First-principles data

With DFT-r2SCAN, we obtain for ZnSr<sub>2</sub>GeN (P2<sub>1</sub>/m, #11) an average volume per atom of 23.3 Å3/atom.